Simulation summary

B2GP-PLYP-D3(BJ)//ωB97X-D3(BJ) predicts that the dissociation of CH$_3$F into CH$_2$F and H in the gas phase (remark: not checked against measurements) has a 0 K bond dissociation energy of 4.20 eV.